According to DFT-r2SCAN, As3 B4 In4 Sb5 (Pmm2, no. 25) has a longest Sb bond length in the first coordination shell of 2.360 Å.